beta-gallium(III) oxide in C2/m, interstitial W atom, Δμi = 0 for all elements, relative to the elemental phases | rev-vdW-DF2 with HSE06 band edges (remark: a lower state may be missing; an unsure finite-size correction; not checked against measurements) | defect formation energy with EF halfway between the VBM and CBM: 1.75 eV | ground-state defect charge for EF − EV = Eg/2: 5 e
4H-silicon carbide, Re substituting for C, Wyckoff site 2a, coordination number 4 with Si ligands, mean distance 1.89 Å, each chemical potential equal to the energy per atom of the pure element | HSE06 (remark: a hybrid suits this metal reservoir poorly; not checked against measurements) | defect formation energy with EF halfway between the VBM and CBM: 7.75 eV | ground-state defect charge for EF − EV = Eg/2: 1 e | E_f(q = +3, EF = E_VBM): 4.82 eV | E_f(q = +2, EF = E_VBM): 5.42 eV | E_f(q = +1, EF = E_VBM): 6.18 eV | E_f(q = 0, EF = E_VBM): 7.95 eV
2H-tungsten diselenide, interstitial Ti atom, Δμi = 0 for all elements, relative to the elemental phases | rev-vdW-DF2 with HSE06 band edges (remark: a lower state may be missing; not checked against measurements) | defect formation energy with EF halfway between the VBM and CBM: 2.25 eV | ground-state defect charge for EF − EV = Eg/2: 2 e
arsenic selenide (As2Se3) in C2/m, Al substituting for As, 4i Wyckoff site, 6 Se neighbours, mean distance 2.68 Å, chemical potentials set to the elemental phases | r2SCAN+rVV10 with HSE06 band edges (remark: not checked against measurements) | defect formation energy with EF halfway between the VBM and CBM: -2.23 eV | ground-state defect charge for EF − EV = Eg/2: 0.00 e
tetragonal hafnia, Mg substituting for Hf, Δμi = 0 for all elements, relative to the elemental phases | rev-vdW-DF2 with HSE06 band edges (remark: not checked against measurements) | defect formation energy with EF halfway between the VBM and CBM: 3.11 eV | ground-state defect charge for EF − EV = Eg/2: -2 e
YAl3N4 in Cm, Hf substituting for Al, ordered alloy, Wyckoff position 2a, coordinated by 4 N at an average distance of 1.95 Å, chemical potentials referenced to the elemental phases | r2SCAN with HSE06 band edges (remark: not checked against measurements) | defect formation energy with EF halfway between the VBM and CBM: -1.22 eV | ground-state defect charge for EF − EV = Eg/2: 1 e
alpha-germanium monotelluride in R3m, C substituting for Te, Δμi = 0 for all elements, relative to the elemental phases | r2SCAN+rVV10 with HSE06 band edges (remark: not checked against measurements) | defect formation energy with EF halfway between the VBM and CBM: 2.99 eV | ground-state defect charge for EF − EV = Eg/2: -2 e
rutile stannic oxide, K substituting for Sn, Δμi = 0 for all elements, relative to the elemental phases | HSE06 (remark: not checked against measurements) | defect formation energy with EF halfway between the VBM and CBM: 9.60 eV | ground-state defect charge for EF − EV = Eg/2: -1 e | E_f(q = +1, EF = E_VBM): 9.23 eV | E_f(q = 0, EF = E_VBM): 9.84 eV | E_f(q = -1, EF = E_VBM): 11.03 eV | E_f(q = -2, EF = E_VBM): 12.50 eV
zinc-blende GeSi in F-43m, interstitial Zn, with the pure elements as reservoirs | HSE06 (remark: a lower state may be missing; not checked against measurements) | defect formation energy with EF halfway between the VBM and CBM: 2.65 eV | ground-state defect charge for EF − EV = Eg/2: 0.00 e | E_f(q = +2, EF = E_VBM): 1.93 eV | E_f(q = +1, EF = E_VBM): 2.10 eV | E_f(q = 0, EF = E_VBM): 2.65 eV
CaF2 in Fm-3m, interstitial Ta, with the pure elements as reservoirs | rev-vdW-DF2 with HSE06 band edges (remark: a lower state may be missing; an unsure finite-size correction; not checked against measurements) | defect formation energy with EF halfway between the VBM and CBM: 3.99 eV | ground-state defect charge for EF − EV = Eg/2: 3 e
bixbyite In2O3 in Ia-3, Hf on In's site, on the 24d site with 6 O neighbours at a mean 2.19 Å, with the pure elements as reservoirs | rev-vdW-DF2 with HSE06 band edges (remark: not checked against measurements) | defect formation energy with EF halfway between the VBM and CBM: -6.64 eV | ground-state defect charge for EF − EV = Eg/2: 1 e
B3 aluminum antimonide, Fe substituting for Al, Δμi = 0 for all elements, relative to the elemental phases | rev-vdW-DF2 with HSE06 band edges (remark: not checked against measurements) | defect formation energy with EF halfway between the VBM and CBM: 1.95 eV | ground-state defect charge for EF − EV = Eg/2: -1 e
HZO (HfZrO4) in Cmmm, Pb substituting for Zr, Δμi = 0 for all elements, relative to the elemental phases | rev-vdW-DF2 with HSE06 band edges (remark: not checked against measurements) | defect formation energy with EF halfway between the VBM and CBM: 8.22 eV | ground-state defect charge for EF − EV = Eg/2: 0.00 e
α-quartz germania, interstitial Ti atom, Δμi = 0 for all elements, relative to the elemental phases | rev-vdW-DF2 with HSE06 band edges (remark: a lower state may be missing; not checked against measurements) | defect formation energy with EF halfway between the VBM and CBM: -4.25 eV | ground-state defect charge for EF − EV = Eg/2: 2 e
PZT 50/50 (Pb2ZrTiO6) in R3m, F substituting for O, 9b site, 1 Ti and 1 Zr neighbors at an average distance of 2.05 Å, chemical potentials set to those of the pure elements | r2SCAN with HSE06 band edges (remark: not converged with the cell's size; not checked against measurements) | defect formation energy with EF halfway between the VBM and CBM: -1.40 eV | ground-state defect charge for EF − EV = Eg/2: 1 e
α-silicon nitride, C substituting for N, Wyckoff site 2a, coordination number 3 with Si ligands, mean distance 1.73 Å, each chemical potential equal to the energy per atom of the pure element | HSE06 (remark: not checked against measurements) | defect formation energy with EF halfway between the VBM and CBM: 2.90 eV | ground-state defect charge for EF − EV = Eg/2: -1 e | E_f(q = +1, EF = E_VBM): 1.96 eV | E_f(q = 0, EF = E_VBM): 3.43 eV | E_f(q = -1, EF = E_VBM): 5.97 eV
ordered inverse spinel zinc orthostannate in P4122, Er substituting for Zn, substitutional on Wyckoff site 4c, surrounded by 4 oxygen atoms at a mean 1.99 Å, atoms taken from and returned to the pure elements | rev-vdW-DF2 with HSE06 band edges (remark: the guest's 4f shell is frozen; not checked against measurements) | defect formation energy with EF halfway between the VBM and CBM: -5.05 eV | ground-state defect charge for EF − EV = Eg/2: 1 e
wurtzite CdSe in P63mc, interstitial Co, with the pure elements as reservoirs | r2SCAN+rVV10 with HSE06 band edges (remark: a lower state may be missing; not checked against measurements) | defect formation energy with EF halfway between the VBM and CBM: 1.35 eV | ground-state defect charge for EF − EV = Eg/2: 1 e
B-Ta2O5 in C2/c, vanadium (V, which isn't a vacancy) on Ta's site, with the pure elements as reservoirs | rev-vdW-DF2 with HSE06 band edges (remark: not checked against measurements) | defect formation energy with EF halfway between the VBM and CBM: 2.38 eV | ground-state defect charge for EF − EV = Eg/2: 0.00 e
zinc-blende cadmium sulphide, Ru substituting for Cd, Δμi = 0 for all elements, relative to the elemental phases | r2SCAN with HSE06 band edges (remark: not checked against measurements) | defect formation energy with EF halfway between the VBM and CBM: 2.73 eV | ground-state defect charge for EF − EV = Eg/2: 1 e
GeSi3 in P-4m2, Al substituting for Ge, ordered alloy, chemical potentials referenced to the elemental phases | HSE06 (remark: not checked against measurements) | defect formation energy with EF halfway between the VBM and CBM: 0.71 eV | ground-state defect charge for EF − EV = Eg/2: -1 e | E_f(q = 0, EF = E_VBM): 0.99 eV | E_f(q = -1, EF = E_VBM): 1.17 eV
diamond cubic Si in Fd-3m, interstitial Zn, with the pure elements as reservoirs | rev-vdW-DF2 with HSE06 band edges (remark: a lower state may be missing; not checked against measurements) | defect formation energy with EF halfway between the VBM and CBM: 2.39 eV | ground-state defect charge for EF − EV = Eg/2: 1 e
alpha-quartz silicon dioxide, Ce substituting for Si, Δμi = 0 for all elements, relative to the elemental phases | HSE06 (remark: a hybrid suits this metal reservoir poorly; not checked against measurements) | defect formation energy with EF halfway between the VBM and CBM: 0.12 eV | ground-state defect charge for EF − EV = Eg/2: 0.00 e | E_f(q = 0, EF = E_VBM): 0.12 eV | E_f(q = -1, EF = E_VBM): 4.88 eV
c-boron arsenide, Se substituting for As, Δμi = 0 for all elements, relative to the elemental phases | HSE06 (remark: not checked against measurements) | defect formation energy with EF halfway between the VBM and CBM: 1.38 eV | ground-state defect charge for EF − EV = Eg/2: 1 e | E_f(q = +1, EF = E_VBM): 0.46 eV | E_f(q = 0, EF = E_VBM): 2.27 eV
cuprite copper(I) oxide, C substituting for O, Δμi = 0 for all elements, relative to the elemental phases | rev-vdW-DF2 with HSE06 band edges (remark: not checked against measurements) | defect formation energy with EF halfway between the VBM and CBM: 4.71 eV | ground-state defect charge for EF − EV = Eg/2: 0.00 e
cubic indium(III) phosphide in F-43m, interstitial B atom, Δμi = 0 for all elements, relative to the elemental phases | r2SCAN+rVV10 with HSE06 band edges (remark: a lower state may be missing; not checked against measurements) | defect formation energy with EF halfway between the VBM and CBM: 3.35 eV | ground-state defect charge for EF − EV = Eg/2: 1 e
zircon-type hafnium orthosilicate, Ga substituting for Si, Δμi = 0 for all elements, relative to the elemental phases | r2SCAN with HSE06 band edges (remark: not checked against measurements) | defect formation energy with EF halfway between the VBM and CBM: 3.66 eV | ground-state defect charge for EF − EV = Eg/2: -1 e
rhombohedral antimony(III) telluride, interstitial Mg atom, Δμi = 0 for all elements, relative to the elemental phases | HSE06 (remark: an unsure finite-size correction; a lower state may be missing; not checked against measurements) | defect formation energy with EF halfway between the VBM and CBM: -0.56 eV | ground-state defect charge for EF − EV = Eg/2: 2 e | E_f(q = +2, EF = E_VBM): -0.99 eV
orthorhombic Sb2Se3 in Pnma, Y on Sb's site, on the 4c site with 6 Se neighbours at a mean 2.95 Å, with the pure elements as reservoirs | rev-vdW-DF2 with HSE06 band edges (remark: not checked against measurements) | defect formation energy with EF halfway between the VBM and CBM: -3.96 eV | ground-state defect charge for EF − EV = Eg/2: 0.00 e
ScAl7N8 in Cm, W substituting for Al, ordered alloy, Wyckoff position 2a, coordinated by 4 N at an average distance of 1.91 Å, chemical potentials referenced to the elemental phases | rev-vdW-DF2 with HSE06 band edges (remark: not checked against measurements) | defect formation energy with EF halfway between the VBM and CBM: 4.78 eV | ground-state defect charge for EF − EV = Eg/2: 1 e
tantalum(V) nitride (Ta3N5) in Cmcm, Ni substituting for Ta, Wyckoff position 8f, coordinated by 6 N at 2.09 Å on average, all Δμ = 0 | rev-vdW-DF2 with HSE06 band edges (remark: not checked against measurements) | defect formation energy with EF halfway between the VBM and CBM: 6.47 eV | ground-state defect charge for EF − EV = Eg/2: -1 e
CuAu-ordered GaAlAs2 in P-4m2, Sn on Al's site, an ordered alloy, with the pure elements as reservoirs | HSE06 (remark: not checked against measurements) | defect formation energy with EF halfway between the VBM and CBM: 1.33 eV | ground-state defect charge for EF − EV = Eg/2: 1 e | E_f(q = +1, EF = E_VBM): 0.41 eV